Computed values

Calculations on SF₄ adsorbed at the bare (1̄11) face of monoclinic HfO₂ (coverage 0.76 per nm², reacted: split into SF3 (on Hf and O) and F (on Hf), 1 S-F bond opened) with ωB97M-V//r²SCAN+rVV10 (remark: not checked against measurements; other products may be lower) yield a reactive adsorption energy from the gas (negative if exothermic) of -2.91 eV.